{"compound": "TaWN", "space_group": "P4/nmm", "method": "PBEsol", "calculated energy gap [eV]": 0.00}
{"compound": "ZrTiSSe3", "space_group": "Cm", "method": "r2SCAN+D3(BJ)", "mass per unit volume [g/cc]": 4.875, "average nearest-neighbor distance ⟨dNN⟩ [angstrom]": 2.526, "length of lattice vector a [angstrom]": 13.62, "unit cell dimension b [angstrom]": 3.635, "cell parameter along the c axis [angstrom]": 6.301, "conventional-cell β [degrees]": 116.9}
{"compound": "HfZrI4Cl2", "space_group": "Pm", "system": "(2,2) superlattice", "method": "r2SCAN+D3(BJ)", "formation enthalpy [eV per atom]": -1.56}
{"compound": "ZrSeHI", "system": "two-dimensional (2D) nanosheet, two monolayers in the same orientation, selenium above hydrogen", "method": "vdW-DF-cx", "calculated lowest direct band-gap energy E_dir [eV]": 0.264}